Computed values

* Si dangling bond back-bonded to two Si and one O near the HfO₂/Si(001) interface, 0.4 Å into the Si from interface 1, the upper (001) face of Si against HfO2, total charge 0, reaction: Si-F + H2O → Si-OH + HF: r²SCAN + harmonic transition-state theory (remark: one path at one site in one model; an end point may not be fully relaxed; more than one step, with one saddle converged; only H's modes are counted; no tunnelling; not checked against measurements) ratio of forward rate constants for H and D, k_f(H)/k_f(D), at 125 °C 1.9, ratio of forward rate constants for H and D, k_f(H)/k_f(D), at 400 °C 1.6
* O dangling bond backed by one Hf near the amorphous HfO₂/monolayer WSe₂ interface, 1.2 Å into the amorphous HfO2 from interface 1, total charge 0, reaction: O-H → bare O + H on a nearby anion: r²SCAN+rVV10 + harmonic transition-state theory (remark: one path at one site in one model; only H's modes are counted, with one too many at the saddle; no tunnelling; not checked against measurements) ratio of forward rate constants for H and D, k_f(H)/k_f(D), at 125 °C 1.0, ratio of forward rate constants for H and D, k_f(H)/k_f(D), at 400 °C 1.0, H/D KIE for the reverse step at 125 °C 1.1, H/D KIE for the reverse step at 400 °C 1.0
* a Si dangling bond (backed by two Ge and one O) near the interface of HfO2/SiO2 on Si0.75Ge0.25(001) strained to Si, 0.4 Å into the Si0.75Ge0.25 from interface 4, the lower (001) face of Si0.75Ge0.25 against SiO2, total charge 0, reaction: Si-H + H2S → Si-SH + H2: r²SCAN + harmonic transition-state theory (remark: one path at one site in one model; only H's modes are counted; no tunnelling; not checked against measurements) ratio of forward rate constants for H and D, k_f(H)/k_f(D), at 125 °C 2.2, ratio of forward rate constants for H and D, k_f(H)/k_f(D), at 400 °C 1.6